First-principles data

crystal; space group; functional; density [g/cm³]; decomposition energy (negative if stable) [meV atom⁻¹]; cohesion energy [eV atom⁻¹]; DOS at the Fermi level [per eV per atom]
rhodium gallium germanide Rh3Ga2Ge5; Fmm2; r2SCAN meta-GGA; 8.26; 3; 4.54; 0.23
nickel digermanide (NiGe2); Fm-3m; r2SCAN meta-GGA; 7.39; 63; 4.25; 0.34